Computed values

Compound; System; Theory; Remark; Mean bond distance of the stretching bonds [angstrom]
hydroxylated α-cristobalite SiO2(101) (single silanols, 4.9 OH/nm²); band of the O-H stretch of OH bonded to Hf and O (one mode per cell) at the reacting site after the step O-HfCl3* + H2O2 → O-HfCl2(OOH)* + HCl (earlier: HfCl4 binds at O-H and loses Cl as HCl), 1.6 nm² cell; PBEsol; the product may have lower forms; 0.987